First-principles data

formula & method & remark & result \\
\hline
one adsorbed Y atom on an Zn(0001) substrate & r²SCAN+rVV10 & - & shortest interatomic distance to Zn at the equilibrium adsorption site (lowest in energy) 2.68 Å; vertical adatom height in the most favourable adsorption site, referenced to the clean surface's outermost atom 2.05 Å; Bader charge at the most stable site 1.32 e; Hirshfeld spin moment (absolute value) of the adsorbed atom at its global-minimum adsorption site 0.00 μ_B \\
W adatom on pseudomorphic 2 ML Zn/Cu(100) & r²SCAN+rVV10 & a lower site may have been missed; probably depends on the cell's size; functionals disagree on its spin; the added element's arrangement is assumed & nearest-neighbor Zn distance at the saddle point of the minimum-barrier hop 2.36 Å; adatom z coordinate at the saddle point of the easiest hop, with the clean surface's topmost atom at z = 0 1.54 Å; QTAIM (Bader) charge at the saddle point of the lowest-barrier hop 0.10 e; absolute value of the Hirshfeld-projected spin moment on the adatom, easiest-hop TS 2.36 μ_B \\